Within HSE06 on r²SCAN geometries, a Zn atom (bonded to 3 O and 1 H; to 5 O without the defect; 1.72 Å from the defect) at an O vacancy holding one H (charge +1; as H on metal; the missing O was bonded to 1 Ga and 3 Zn; nearest metals Zn at 1.7 Å, Zn at 2.3 Å, Zn at 2.5 Å, Zn at 2.6 Å and Ga at 3.3 Å) in amorphous gallium zinc oxide with an atomic Ga:Zn ratio of 1:2 (remark: such values missed their lab check; a learned potential made the glass; includes a lasting rearrangement of the glass) is found to have a ⁶⁷Zn C_Q of 7.0 MHz.
Within HSE06 on r²SCAN geometries, a Ga atom (bonded to 4 O; 3.34 Å from the defect) at an O vacancy (charge 0; the missing O was bonded to 3 Ga; nearest metals Ga at 1.4 Å, Ga at 2.2 Å, Ga at 2.8 Å, Zn at 3.3 Å and Ga at 3.3 Å) in amorphous gallium zinc oxide with an atomic Ga:Zn ratio of 2:1 (remark: such values missed their lab check; a learned potential made the glass) is found to have a gallium-71 quadrupolar coupling C_Q of -19.2 MHz.
an O vacancy with added H near the interface of amorphous HfO2 on monolayer WS2 (1.1 angstroms inside the HfO2 (amorphous) from interface 1) was studied in r²SCAN+rVV10 (remark: one site in one model; the defect moves or rebonds away from this site; a lower structure may be missing; not checked against measurements), where its atomic H binding energy (positive if bound), EF at the CBM of single-layer WS2 equals 2.41 eV.
Within detailed balance with unit sticking on r²SCAN+rVV10//rev-vdW-DF2, AlHCl2 adspecies on the Al termination of Ni2Al3(10-11) (remark: the same calculation in rev-vdW-DF2 missed its lab check on binding energies) is found to have a log10 k_des(200 °C) in s⁻¹ of -9.0, a log10 k_des(300 °C) in s⁻¹ of -4.6 and a log10 k_des(400 °C) in s⁻¹ of -1.4.